Simulation summary

According to HSE06, CoZr$_4$N$_5$ [I4/m] (in the ferromagnetic phase) has a DOS near E$_F$ (about ±0.4 eV) of 0.165 states/eV per atom, a near-E$_F$ spin polarization of 8.76 % and a largest local magnetic moment (spin contribution) of 2.151 μ_B.
According to r²SCAN, FePt$_4$PdAs [P4/mmm] (in the FePt$_4$PdP lattice) has a DOS near E$_F$ (about ±0.4 eV) of 0.362 states/eV per atom and a largest local magnetic moment (spin contribution) of 3.584 μ_B.